DFT results

Sr4PdCd3 in P4/mmm, No. 123 / r2SCAN+rVV10 / volume: 30.1 Å³ per atom
BiAs3O6 in P-1, No. 2 / HSE06 / volume: 19.4 Å³ per atom
Li7Ag32AuF40 in P2, No. 3 / r2SCAN / volume: 13.1 Å³ per atom
SrFe2Ni3 in P6/mmm, No. 191 / r2SCAN / volume: 15.0 Å³ per atom
Ta2W3Ni4 in I4mm, No. 107 / r2SCAN / volume: 13.9 Å³ per atom
Cd4(BH4)Br7 in P3m1 / r2SCAN+rVV10 / volume: 21.7 Å³ per atom
Cs3BiO3 in I-43m / HSE06 / volume: 30.0 Å³ per atom
Ca2PbF6 in P-3m1, No. 164 / r2SCAN+rVV10 / volume: 14.5 Å³ per atom
Ba8Ca2V6O25 in P3, No. 143 / r2SCAN / volume: 16.8 Å³ per atom
langasite-type Sr3Al3TaSi2O14 / r2SCAN / volume: 12.8 Å³ per atom
Na3Sc8Zr3S16 in P63/mmc / r2SCAN / volume: 20.0 Å³ per atom
KNa2Zr5Ni4Cu2Sn6 in P3m1, No. 156 / r2SCAN+rVV10 / volume: 23.1 Å³ per atom